{"formula": "cubic platinum monogermanide", "sg": "P213", "xc": "hybrid DFT (HSE06)", "electronic DOS in a window of about ±0.2 eV centered on the Fermi energy [states/eV per atom]": 0.291}
{"formula": "triclinic ScAsS3Se", "sg": "P1", "xc": "DFT (PBEsol)", "remark": "doubtful", "⟨ε∞⟩": 8.923, "mean long-wavelength refractive index": 2.987}